DFT results

## TiCpCl3 adsorbed on Al-terminated γ-TiAl(110) precovered with 7.3 CH3 per nm², slab cell with a surface area of 1.37 nm²
rev-vdW-DF2 results
remark: the surface itself rearranges; the layer rearranges into a lower form than its reference
net Bader charge on the adsorbate: -0.72 e
work function change on adsorption: -0.44 eV
highest harmonic wavenumber of the adsorbate: 3162 cm-1

## NH2NH adsorbed on Mo(321) precovered with 2.7 CH2CHCH2 per nm², 1.11 nm² cell
rev-vdW-DF2 results
net Bader charge on the adsorbate: -0.47 e
work function change on adsorption: -0.43 eV
highest harmonic wavenumber of the adsorbate: 3376 cm-1